A neutral P vacancy defect (next to 2 Ga and 2 In) in GaIn4P3Sb2 (I-4m2, #119) (30-atom simulation cell) was studied in HSE06, where its calculated largest eigenvalue gap in the neighborhood of the Fermi level equals 0.358 eV and its calculated electronic gap between occupied and empty levels equals 0.000 eV.
Within PET-OMAD-S (machine-learned potential), Au7In6Sb2 (P-3m1, #164) is found to have a mean atomic volume of 22.5 Å3/atom.
Tl on the Hg site in HgS2SeZn2 (P3m1, #156) (substitution level 1/4) was studied in RS-DDH, where its calculated largest eigenvalue gap in the neighborhood of the Fermi level equals 0.506 eV and its calculated electronic gap between occupied and empty levels equals 0.000 eV.
As on the Se site in Cd2HgS2Se (Imm2, #44) (substitution level 1/5) was studied in r²SCAN+D3(BJ), where its net spin magnetisation per cell equals 1 Bohr magnetons and its max. atomic spin moment m_s equals 0.252 Bohr magnetons.
A neutral Zr vacancy (site 1 of 7) in Zr7C3N4 (Cm) (42-atom cell, from the pure elements) was studied in SOGGA (remark: doubtful: it includes the strain energy of another functional's geometry), where its E_f equals 6.84 eV.
Within SevenNet-l3i5 (machine-learned potential), the (100) face of CoGaGe (P4/nmm, #129) (9.8 Å thick) is found to have a surface energy γ of 0.79 J/m^2.
Within r²SCAN, Nb on the Ti site in delta′-NTi2 (x_Nb = 12.5%) is found to have an average DOS within approximately ±0.4 eV of the Fermi level of 0.501 states/eV per atom.
The (11-20) face of Co4Cu2Ni (R3m, #160) (4.9 Å thick) was studied in WC (remark: doubtful), where its DOS spin polarization near E_F equals -65.85 %.
Within PET-MAD-S 1.6+D3(BJ) (machine-learned potential), a neutral Sb vacancy defect (site 4 of 4) in Al5Ga2Sb7 (I-4m2, #119) (28-atom cell, μ_i = μ_i(pure element)) is found to have an E_f of 3.54 eV.
Within HSE06, Ti on the vanadium site in B2CrV (Amm2, #38) (substitution level 1/7) is found to have a substitutional energy of -0.14 eV.
Within HISS, Nb on the Se site in Br3Gd5O10Se2 (C2/m, #12) (substitution level 1/4) (remark: doubtful) is found to have a calculated largest eigenvalue gap in the neighborhood of the Fermi level of 3.212 eV.
Within HSE06, a (10-10) slab of MoTa2W9 (around 8 Å thick, {211} surface in the parent cubic setting, substitutional Nb on the outermost W sites) is found to have a vacuum work function of 3.61 eV.
Within PBEsol, IrO6Sc2 (P4_2/mnm, #136) is found to have an average DOS within approximately ±0.4 eV of the Fermi level of 0.613 states/eV per atom.
Within HSE06, a neutral Cu interstitial in In8N5P3 (Pm) (32-atom cell, from the pure elements) (remark: doubtful: it includes the strain energy of another functional's geometry) is found to have an E_f of 1.04 eV.
The (010) face of imiterite Ag2HgS2 (7.9 Å thick) was studied in PBEsol, where its IP equals 5.18 eV.
Within HSE06, AtTl (Fm-3m, #225) is found to have a calculated minimum direct band gap of 2.286 eV.
Within TM, a neutral Sn-on-Pd antisite (site 2 of 3) in Pd5CuSn2 (Pbam) (32-atom cell) is found to have an average DOS within approximately ±0.4 eV of the Fermi level of 0.417 states/eV per atom.
The (101) surface of Ti3GaN (P4/mbm) (13.5 Å film) was studied in PET-OMAD-S (machine-learned potential), where its surface energy γ equals 2.31 J/m^2.
Nb on the Mo site (site 2 of 3) in Mo2PtW (Amm2, #38) (substitution level 1/16) was studied in r²SCAN, where its unit-cell edge length a equals 3.992 angstrom, its lattice constant b equals 7.881 angstrom, its c-axis length equals 7.924 angstrom, its avg. dopant–NN distance (12 neighbors) equals 2.840 angstrom and its lattice volume change on a per-atom basis equals 0.482 %.
Within r²SCAN, the (110) face of Ru3Ti4W (P4/mmm, #123) (8.6 Å thick) is found to have a vacuum work function of 4.65 eV.
A neutral As vacancy (site 3 of 7) in In5Ga2As7 (R3m) (42-atom cell, from the pure elements) was studied in HSE06 (remark: doubtful: it includes the strain energy of another functional's geometry), where its E_f equals 2.97 eV.
Bi4NiPd3Zr4 (Fmm2, #42) was studied in r²SCAN+D3(BJ), where its calculated band gap equals 0.00 eV.
The (010) face of Al2As4Ga3P (Cm, #8) (6.0 Å thick) was studied in HISS+SOC, where its EA equals 4.78 eV.
Ga4InP2Sb3 (R3m, #160) was studied in PBEsol, where its unit-cell edge length a equals 4.196 angstrom and its c-axis length equals 51.43 angstrom.